- Rb2Cr2SnSe6 [C2/m]: hybrid DFT (HSE06) calculated minimum vertical gap between the valence and conduction bands 1.94 eV, calculated electronic band gap E_g with SOC included 1.61 eV